Calculated properties

| Compound | Case | Theory | Remark | Result |
|---|---|---|---|---|
| the reaction CH3NH* → CH3* + NH* on Sc/Si-terminated ScSi(010) (axes c < a < b) | - | harmonic transition-state theory on optB88-vdW//rev-vdW-DF2 | the same calculation in rev-vdW-DF2 missed its lab check on barriers | log10 of the forward rate constant in s⁻¹ at 200 °C -4.7; log10 of the forward rate constant in s⁻¹ at 300 °C -1.4; log10 of the forward rate constant in s⁻¹ at 400 °C 0.8 |
| splitting of chemisorbed SiI2OH into adsorbed SiIOH and an iodine adatom on Si-terminated Mo3Si(110) | - | harmonic transition-state theory on optB88-vdW//rev-vdW-DF2 | the same calculation in rev-vdW-DF2 missed its lab check on barriers | log10 of the forward rate constant in s⁻¹ at 200 °C 10.6; log10 of the forward rate constant in s⁻¹ at 300 °C 10.9; log10 of the forward rate constant in s⁻¹ at 400 °C 11.1; log10 of the backward rate constant in site⁻¹ s⁻¹ at 300 °C and unit coverages 11.9 |
| decomposition of adsorbed CH3C(C)(CH3)NH2 to adsorbed CH3C(C)CH3 and adsorbed NH2 on the Ni(111) surface | - | harmonic transition-state theory on RPBE//rev-vdW-DF2 | - | log10 of the forward rate constant in s⁻¹ at 200 °C 2.0; log10 of the forward rate constant in s⁻¹ at 300 °C 4.0; log10 of the forward rate constant in s⁻¹ at 400 °C 5.4; log10 of the backward rate constant in site⁻¹ s⁻¹ at 300 °C and unit coverages 0.7 |
| dissociation of adsorbed BHOC(CF3)(CHC(CF3)(O)) into adsorbed BOC(CF3)(CHC(CF3)(O)) and an adsorbed H atom on the (111) surface of Ir | - | harmonic transition-state theory on r2SCAN+rVV10//rev-vdW-DF2 | the same calculation in rev-vdW-DF2 missed its lab check on barriers; the barrier may be too low, as DFT didn't follow the whole path | log10 of the forward rate constant in s⁻¹ at 200 °C 12.7; log10 of the forward rate constant in s⁻¹ at 300 °C 12.6; log10 of the forward rate constant in s⁻¹ at 400 °C 12.6; log10 of the backward rate constant in site⁻¹ s⁻¹ at 300 °C and unit coverages 5.7 |
| splitting of chemisorbed AlH2F into adsorbed AlH2 and a fluorine adatom on Al-terminated RuAl(100) | - | harmonic transition-state theory on RPBE//rev-vdW-DF2 | - | log10 of the forward rate constant in s⁻¹ at 200 °C 5.5; log10 of the forward rate constant in s⁻¹ at 300 °C 6.8; log10 of the forward rate constant in s⁻¹ at 400 °C 7.7; log10 of the backward rate constant in site⁻¹ s⁻¹ at 300 °C and unit coverages 7.5; log10 γ at 300 °C, γ = reaction probability per gas-surface collision 0.0 |
| elementary step CH2C(C)C(C)CH2O* → CH2C(C)C(C)CH2* + O* on O-covered Ru(0001) with 11.8 preadsorbed O atoms per nm² | supercell area of 1.02 nm² | harmonic transition-state theory on RPBE//rev-vdW-DF2 | - | log10 of the forward rate constant in s⁻¹ at 200 °C 6.7; log10 of the forward rate constant in s⁻¹ at 300 °C 7.9; log10 of the forward rate constant in s⁻¹ at 400 °C 8.7; log10 of the backward rate constant in site⁻¹ s⁻¹ at 300 °C and unit coverages -3.8 |
| fragmentation of surface-bound Al(iPr-amd)(CH3)2 into Al(CH3)2 and iPr-amd adsorbates on the (110) face of NiAl (Al/Ni-terminated) | iPr-amd: N,N'-diisopropylacetamidinate | harmonic transition-state theory on optB88-vdW//rev-vdW-DF2 | the same calculation in rev-vdW-DF2 missed its lab check on barriers | log10 of the forward rate constant in s⁻¹ at 200 °C 8.7; log10 of the forward rate constant in s⁻¹ at 300 °C 9.0; log10 of the forward rate constant in s⁻¹ at 400 °C 9.2; log10 of the backward rate constant in site⁻¹ s⁻¹ at 300 °C and unit coverages 8.3; log10 γ at 300 °C, γ = reaction probability per gas-surface collision -0.8 |
| the reaction AlI4* → AlI3* + I* on Al-terminated γ-TiAl(110) | - | harmonic transition-state theory on RPBE//rev-vdW-DF2 | a reactant or product has no intact minimum | log10 of the forward rate constant in s⁻¹ at 200 °C 12.3; log10 of the forward rate constant in s⁻¹ at 300 °C 12.3; log10 of the forward rate constant in s⁻¹ at 400 °C 12.3 |
| reaction Rh(chd)* + O* → Rh* + cyclo[CH(O)CH2CH2CHCHCH]* on Rh(111) | chd: 1,3-cyclohexadiene | harmonic transition-state theory on r2SCAN+rVV10//rev-vdW-DF2 | the same calculation in rev-vdW-DF2 missed its lab check on barriers; the saddle is only one stage's, and another may be higher; DFT didn't follow the whole path; the slab's lower magnetic state isn't used | lg(kf/s⁻¹) at 200 °C, site-normalised, unit coverages -6.3; lg(kf/s⁻¹) at 300 °C, site-normalised, unit coverages -3.2; lg(kf/s⁻¹) at 400 °C, site-normalised, unit coverages -1.0; log10 of the backward rate constant in site⁻¹ s⁻¹ at 300 °C and unit coverages 3.0 |
| the reaction ZrI4* → ZrI3* + I* on Si-terminated ZrSi2(021) (axes c < a < b) | - | harmonic transition-state theory on r2SCAN+rVV10//rev-vdW-DF2 | the same calculation in rev-vdW-DF2 missed its lab check on barriers | log10 of the forward rate constant in s⁻¹ at 200 °C 11.7; log10 of the forward rate constant in s⁻¹ at 300 °C 11.8; log10 of the forward rate constant in s⁻¹ at 400 °C 11.9; log10 of the backward rate constant in site⁻¹ s⁻¹ at 300 °C and unit coverages 3.8; log10 γ at 300 °C, γ = reaction probability per gas-surface collision 0.0 |
| ligand dissociation Cu(CH3NC(CH3)NCH2)* → Cu* + CH3NC(CH3)NCH2* on the Al-terminated (001) face of θ-CuAl2 | - | harmonic transition-state theory on RPBE//rev-vdW-DF2 | no saddle, as the path falls straight to the products | log10 of the forward rate constant in s⁻¹ at 200 °C 7.2; log10 of the forward rate constant in s⁻¹ at 300 °C 8.0; log10 of the forward rate constant in s⁻¹ at 400 °C 8.6 |
| the reaction Al(CH3)F* → Al(CH3)* + F* on Mo(111) | - | harmonic transition-state theory on RPBE//rev-vdW-DF2 | - | log10 of the forward rate constant in s⁻¹ at 200 °C 7.9; log10 of the forward rate constant in s⁻¹ at 300 °C 8.8; log10 of the forward rate constant in s⁻¹ at 400 °C 9.4; log10 of the backward rate constant in site⁻¹ s⁻¹ at 300 °C and unit coverages 10.0 |
| surface reaction H2O(ads) + Cl(ads) → HCl(ads) + OH(ads) on Ni/Si-terminated NiSi(111) | - | harmonic transition-state theory on r2SCAN+rVV10//rev-vdW-DF2 | the same calculation in rev-vdW-DF2 missed its lab check on barriers | lg(kf/s⁻¹) at 200 °C, site-normalised, unit coverages 7.3; lg(kf/s⁻¹) at 300 °C, site-normalised, unit coverages 8.1; lg(kf/s⁻¹) at 400 °C, site-normalised, unit coverages 8.7; log10 of the backward rate constant in site⁻¹ s⁻¹ at 300 °C and unit coverages 11.6 |
| reaction SiF* → F* + Si* on Si-terminated hexagonal MoSi2(10-11) | - | harmonic transition-state theory on RPBE//rev-vdW-DF2 | - | log10 of the forward rate constant in s⁻¹ at 200 °C 1.0; log10 of the forward rate constant in s⁻¹ at 300 °C 3.0; log10 of the forward rate constant in s⁻¹ at 400 °C 4.5; log10 of the backward rate constant in site⁻¹ s⁻¹ at 300 °C and unit coverages 4.1 |
| AlBr2* dissociation to AlBr* + Br* at the (110) surface of tungsten | - | harmonic transition-state theory on RPBE//rev-vdW-DF2 | a bond is so stretched that an adsorbate may be little more than its pieces; the barrier may be far too high, as the path may not begin at the reactant's lowest pose; the path may not begin at the reactant's pose; the saddle is mainly another motion than the bond's breaking | log10 of the forward rate constant in s⁻¹ at 200 °C 5.9; log10 of the forward rate constant in s⁻¹ at 300 °C 7.0; log10 of the forward rate constant in s⁻¹ at 400 °C 7.8 |
| RhCl(PF3)2* + H* → Rh(PF3)2* + HCl* on Si-terminated RhSi(011) (MnP-type, b < a < c) | - | harmonic transition-state theory on optB88-vdW//rev-vdW-DF2 | the same calculation in rev-vdW-DF2 missed its lab check on barriers | lg(kf/s⁻¹) at 200 °C, site-normalised, unit coverages -0.4; lg(kf/s⁻¹) at 300 °C, site-normalised, unit coverages 2.0; lg(kf/s⁻¹) at 400 °C, site-normalised, unit coverages 3.8; log10 of the backward rate constant in site⁻¹ s⁻¹ at 300 °C and unit coverages 7.9 |
| H transfer from adsorbed cyclo[CH2CH2CH2CH2CH2CH2] to the Si-terminated tetragonal WSi2(112) surface to form adsorbed cyclo[CH2CH2CH2CH2CH2CH] | - | harmonic transition-state theory on optB88-vdW//rev-vdW-DF2 | the same calculation in rev-vdW-DF2 missed its lab check on barriers | log10 of the forward rate constant in s⁻¹ at 200 °C -1.4; log10 of the forward rate constant in s⁻¹ at 300 °C 1.0; log10 of the forward rate constant in s⁻¹ at 400 °C 2.6; log10 of the backward rate constant in site⁻¹ s⁻¹ at 300 °C and unit coverages -6.1; log10 γ at 300 °C, γ = reaction probability per gas-surface collision -9.7 |
| reaction Pt(acac)* + H* → Pt* + Hacac* on Pt(111) | Hacac: acetylacetone (enol), acac: acetylacetonate | harmonic transition-state theory on RPBE//rev-vdW-DF2 | the saddle is only one stage's, and another may be higher; DFT didn't follow the whole path | lg(kf/s⁻¹) at 200 °C, site-normalised, unit coverages -4.3; lg(kf/s⁻¹) at 300 °C, site-normalised, unit coverages -1.6; lg(kf/s⁻¹) at 400 °C, site-normalised, unit coverages 0.3; log10 of the backward rate constant in site⁻¹ s⁻¹ at 300 °C and unit coverages 10.8 |
| AlH(CH3)2Cl* + TiCl3* → Al(CH3)2Cl* + TiHCl3* on Al3Ti(110) (Al termination) | - | harmonic transition-state theory on rev-vdW-DF2 | this method missed its lab check on barriers; further bonds break past the saddle | lg(kf/s⁻¹) at 200 °C, site-normalised, unit coverages 6.1; lg(kf/s⁻¹) at 300 °C, site-normalised, unit coverages 7.3; lg(kf/s⁻¹) at 400 °C, site-normalised, unit coverages 8.2 |
| reaction Hf(N(CH3)2)4(NH)* → Hf(N(CH3)2)4* + NH* on Hf/N-terminated HfN(100) | - | harmonic transition-state theory on rev-vdW-DF2 | this method missed its lab check on barriers; the program warned about an electronic state | log10 of the forward rate constant in s⁻¹ at 200 °C -7.5; log10 of the forward rate constant in s⁻¹ at 300 °C -3.9; log10 of the forward rate constant in s⁻¹ at 400 °C -1.3; log10 of the backward rate constant in site⁻¹ s⁻¹ at 300 °C and unit coverages 11.1 |
| reaction Pt(cyclo[CH2CH2CHCHCH2CHCHCH])* → Pt* + cyclo[CH2CH2CHCHCH2CHCHCH]* on Si-terminated PtSi(011) (axes b < a < c) | - | harmonic transition-state theory on RPBE//rev-vdW-DF2 | a much lower path may exist; no saddle, and the path may rise further | log10 of the forward rate constant in s⁻¹ at 200 °C 3.1; log10 of the forward rate constant in s⁻¹ at 300 °C 5.0; log10 of the forward rate constant in s⁻¹ at 400 °C 6.3 |
| reaction Mo(N(CH3)2)3N* → Mo(N(CH3)2)3* + N* on Mo/N-terminated β-Mo2N(001) | - | harmonic transition-state theory on rev-vdW-DF2 | this method missed its lab check on barriers; no saddle, as the path falls straight to the products | log10 of the forward rate constant in s⁻¹ at 200 °C 3.8; log10 of the forward rate constant in s⁻¹ at 300 °C 5.3; log10 of the forward rate constant in s⁻¹ at 400 °C 6.4; log10 of the backward rate constant in site⁻¹ s⁻¹ at 300 °C and unit coverages 4.4 |
| Ti(cyclo[CCHCHCHCHCH])* → Ti* + cyclo[CCHCHCHCHCH]* on N/Ti-terminated TiN(100) | - | harmonic transition-state theory on r2SCAN+rVV10//rev-vdW-DF2 | the same calculation in rev-vdW-DF2 missed its lab check on barriers; no saddle was found on the path | log10 of the forward rate constant in s⁻¹ at 200 °C -7.4; log10 of the forward rate constant in s⁻¹ at 300 °C -3.6; log10 of the forward rate constant in s⁻¹ at 400 °C -1.0 |
| Al(CH3)BrCl(a) → Al(CH3)Br(a) + Cl(a) on Al3Sc(111)-Al/Sc | - | harmonic transition-state theory on rev-vdW-DF2 | this method missed its lab check on barriers | log10 of the forward rate constant in s⁻¹ at 200 °C 10.9; log10 of the forward rate constant in s⁻¹ at 300 °C 11.2; log10 of the forward rate constant in s⁻¹ at 400 °C 11.3; log10 of the backward rate constant in site⁻¹ s⁻¹ at 300 °C and unit coverages 9.9; log10 γ at 300 °C, γ = reaction probability per gas-surface collision 0.0 |
| the reaction SiCl3OC(CH3)(CHC(CH3)(O))* → SiCl2OC(CH3)(CHC(CH3)(O))* + Cl* on Co/Si-terminated CoSi(100) | - | harmonic transition-state theory on optB88-vdW//rev-vdW-DF2 | the same calculation in rev-vdW-DF2 missed its lab check on barriers; a lower, chelated state may have been missed | log10 of the forward rate constant in s⁻¹ at 200 °C 5.2; log10 of the forward rate constant in s⁻¹ at 300 °C 6.5; log10 of the forward rate constant in s⁻¹ at 400 °C 7.5 |
| IrH(PF3)3* -> Ir(PF3)3* + H* on IrSi(011) with Si termination, in the b < a < c setting | - | harmonic transition-state theory on r2SCAN+rVV10//rev-vdW-DF2 | the same calculation in rev-vdW-DF2 missed its lab check on barriers | log10 of the forward rate constant in s⁻¹ at 200 °C 13.0; log10 of the forward rate constant in s⁻¹ at 300 °C 13.1; log10 of the forward rate constant in s⁻¹ at 400 °C 13.1; log10 of the backward rate constant in site⁻¹ s⁻¹ at 300 °C and unit coverages 8.1 |
| scission of surface-bound Rh(C2H5)F into surface-bound RhF and C2H5 on the Al/Rh termination of RhAl(110) | - | harmonic transition-state theory on r2SCAN+rVV10//rev-vdW-DF2 | the same calculation in rev-vdW-DF2 missed its lab check on barriers; further bonds break past the saddle | log10 of the forward rate constant in s⁻¹ at 200 °C 3.1; log10 of the forward rate constant in s⁻¹ at 300 °C 4.8; log10 of the forward rate constant in s⁻¹ at 400 °C 6.0; log10 of the backward rate constant in site⁻¹ s⁻¹ at 300 °C and unit coverages 11.0 |
| the reaction CH2C(O)O* → CH2* + CO2* on Cu(111) | - | harmonic transition-state theory on RPBE//rev-vdW-DF2 | - | log10 of the forward rate constant in s⁻¹ at 200 °C 6.4; log10 of the forward rate constant in s⁻¹ at 300 °C 7.8; log10 of the forward rate constant in s⁻¹ at 400 °C 8.8; log10 of the backward rate constant in site⁻¹ s⁻¹ at 300 °C and unit coverages 3.2 |
| the reaction HCl* → Cl* + H* on Si-terminated CoSi2(111) precovered with 5.4 SiCl per nm² | 1.12 nm² cell | harmonic transition-state theory on r2SCAN+rVV10//rev-vdW-DF2 | the same calculation in rev-vdW-DF2 missed its lab check on clean surfaces' barriers | log10 of the forward rate constant in s⁻¹ at 200 °C 10.2; log10 of the forward rate constant in s⁻¹ at 300 °C 10.5; log10 of the forward rate constant in s⁻¹ at 400 °C 10.8; log10 of the backward rate constant in site⁻¹ s⁻¹ at 300 °C and unit coverages 3.7; log10(reaction probability per collision from the gas) at 300 °C, site blocking by the layer ignored -1.0 |
| the reaction AlH(Me-amd)* → AlH* + Me-amd* on Al/Co-terminated CoAl(110) | Me-amd: N,N'-dimethylacetamidinate | harmonic transition-state theory on RPBE//rev-vdW-DF2 | - | log10 of the forward rate constant in s⁻¹ at 200 °C -9.4; log10 of the forward rate constant in s⁻¹ at 300 °C -5.9; log10 of the forward rate constant in s⁻¹ at 400 °C -3.5; log10 of the backward rate constant in site⁻¹ s⁻¹ at 300 °C and unit coverages 8.2 |
| AlH3(a) → AlH2(a) + H(a) on IrAl(110)-Al/Ir | - | harmonic transition-state theory on r2SCAN+rVV10//rev-vdW-DF2 | the same calculation in rev-vdW-DF2 missed its lab check on barriers; a bond is so stretched that an adsorbate may be little more than its pieces | log10 of the forward rate constant in s⁻¹ at 200 °C 12.1; log10 of the forward rate constant in s⁻¹ at 300 °C 12.3; log10 of the forward rate constant in s⁻¹ at 400 °C 12.5; log10 of the backward rate constant in site⁻¹ s⁻¹ at 300 °C and unit coverages 10.1 |
| SiHCl(a) → SiCl(a) + H(a) on Ti5Si3(0001)-Si/Ti | - | harmonic transition-state theory on optB88-vdW//rev-vdW-DF2 | the same calculation in rev-vdW-DF2 missed its lab check on barriers; the program warned about an electronic state; the barrier may be too low, as DFT didn't follow the whole path | log10 of the forward rate constant in s⁻¹ at 200 °C 5.0; log10 of the forward rate constant in s⁻¹ at 300 °C 6.4; log10 of the forward rate constant in s⁻¹ at 400 °C 7.3; log10 of the backward rate constant in site⁻¹ s⁻¹ at 300 °C and unit coverages 1.5 |